Simulation summary

LaZrSb3 (Pbcm, No. 57) by r2SCAN+rVV10 -> enthalpy of formation -0.94 eV atom⁻¹
Rb2Sr(CO3)2 (R-3m, No. 166) by HSE -> computed direct band gap 5.95 eV, computed electronic band gap E_g with SOC included 5.95 eV
K4Zn3PdF12 (Im-3m, No. 229) by r²SCAN -> distance to the convex hull 13 meV per atom, E_coh 3.77 eV atom⁻¹, density ρ 4.12 g/cm3
SrAgTeI (R-3m, No. 166) by r2SCAN + SOC -> spin-orbit-induced spin splitting in the valence band 0.00 meV, valence-band spin-splitting coefficient α 0.00 eV Å, spin-orbit-induced spin splitting in the conduction band 0.00 meV, coefficient α of the linear-in-k spin splitting in the conduction band 0.00 eV Å
Y2MgVO6 (R-3, No. 148) by r2SCAN+U -> distance to the convex hull 70 meV per atom, density ρ 5.24 g/cm3
SnBi (Fmmm, No. 69) by r2SCAN+rVV10 -> ρλ product along the least favorable axis 14.8 ×10⁻¹⁶ Ω m²
Tb3Ni6Ga2 (Im-3m, No. 229) by r²SCAN -> DOS at the Fermi level 0.69 per eV per atom
ZrNi4Ru (F-43m, No. 216) by r2SCAN + SOC -> total spin magnetisation (μ₀M_spin) 0.43 T